Computed values

[ωB97M-V/SMD//B3LYP-D4 with 12 explicit outer waters] aqueous [Hg(C3H4N2)2(H2O)2]²⁺, seesaw, singlet, ligand bound by 2 ring N, protonated at ring N ×2; ligand, in any protonation state: pyrazole: total intrinsic atomic orbital charge on the outer waters = 0.33 e